{"compound": "amorphous InGaZnO4 (a-InGaZnO4)", "system": "In atom (neighbours O at 2.01, 2.07, 2.09 and 2.17 Å; nearest metal Ga at 3.34 Å; 3.97 Å from the defect) at interstitial H (charge 0; as H on metal; nearest metals Zn at 1.8 Å, Zn at 2.7 Å, Ga at 3.0 Å, Ga at 3.3 Å and Ga at 3.3 Å)", "method": "LAK on r²SCAN geometries", "remark": "a learned potential made the glass; the isotropic part lacks core polarization; this form is never the stable one in HSE06", "¹¹⁵In isotropic hyperfine coupling constant [MHz]": -13.5, "smallest-magnitude eigenvalue of the In-115 hyperfine matrix [MHz]": -11.8, "second-strongest principal hyperfine coupling to the indium-115 nucleus [MHz]": -14.1, "principal ¹¹⁵In hyperfine coupling constant of greatest magnitude [MHz]": -14.5}